DFT results

Calculations on Rh(acac)3 adsorbed on H-precovered Rh(211) (10.1 H/nm²) (1.78 nm² cell, acac: acetylacetonate) with rev-vdW-DF2 yield a total net Bader charge summed over the adsorbate atoms of 0.02 e, a ΔWF on adsorption of -1.73 eV and a largest harmonic frequency of the adsorbed species of 3115 cm^-1.